Simulation summary

Within HISS, a •N≡Si2Ga dangling bond with an added H, near the interface of Si3N4 on polar-face Al0.25Ga0.75N (1.3 Å into the a-Si3N4 layer from interface 1 with the (0001) metal face of Al0.25Ga0.75N) (remark: one site in one model; a lower structure may be missing; not checked against measurements) is found to have an E_pass (vs. H2 molecules, EF at Al0.25Ga0.75N midgap, exothermic if negative) of -1.68 eV.

Within DFT-HSE06, Ti_Ga with added H near the a-HfO2/a-InGaZnO4 interface (2.9 Å into the a-InGaZnO4 from interface 1) (remark: one site in one model; not checked against measurements) is found to have a defect passivation energy, H2 molecule reference, mid-gap Fermi level of amorphous InGaZnO4 (negative = energy released) of -1.63 eV.

Within HISS, the oxygen vacancy with added hydrogen near the interface between HfO2 and (001) silicon (2.7 Å into amorphous HfO2 from interface 1, the upper Si(001) face against HfO2) (remark: one site in one model; a nearby site is lower; a lower state of another sort isn't counted; a lower structure may be missing; not checked against measurements) is found to have a ΔE_pass (molecular H2 reference, EF at Si midgap, negative if exothermic) of -0.26 eV.

an arsenic vacancy with H added, close to the interface between Al2O3 and As-terminated In0.5Ga0.5As(001) (interface 1 (Al2O3 on the upper As-terminated In0.5Ga0.5As(001) face), 1.1 Å into the In0.5Ga0.5As) was studied in DFT-r2SCAN (remark: one site in one model; not checked against measurements), where its E_pass (vs. H2 molecules, EF at In0.5Ga0.5As midgap, exothermic if negative) equals -0.54 eV.

an O vacancy with added 2 H near the interface of SiO2 on Si(001) (model 2) (0.2 Å into the a-SiO2 from interface 1) was studied in DFT-r2SCAN (remark: one site in one model; not checked against measurements), where its ΔE_pass (molecular H2 reference, EF at Si midgap, negative if exothermic) equals -1.04 eV.

Within HISS, an N vacancy with added 2 H near the interface of pseudomorphic Al0.25Ga0.75N on GaN(0001) (1.0 Å into the Al0.25Ga0.75N from interface 1, the Ga face, (0001), of GaN against Al0.25Ga0.75N) (remark: one site in one model; not checked against measurements) is found to have an E_pass (vs. H2 molecules, EF at GaN midgap, exothermic if negative) of 0.21 eV.

the oxygen-vacancy–hydrogen complex near the interface of m-HfO2(001) grown on a-SiO2 (defect depth 0.5 Å from interface 2, host m-HfO2) was studied in DFT-r2SCAN (remark: one site in one model; includes a wider rearrangement of the stack; not checked against measurements), where its passivation reaction energy (negative if exothermic) exchanging atoms with H2 molecules (Fermi level at mid-gap of monoclinic HfO2) equals -1.01 eV.

O vacancy with added H near the amorphous SiO2/amorphous InGaZnO4 interface (5.6 Å into the a-SiO2 from interface 2) was studied in HISS (remark: one site in one model; the passivant doesn't stay bonded at the defect; not checked against measurements), where its defect passivation energy, H2 molecule reference, mid-gap Fermi level of amorphous InGaZnO4 (negative = energy released) equals -0.21 eV.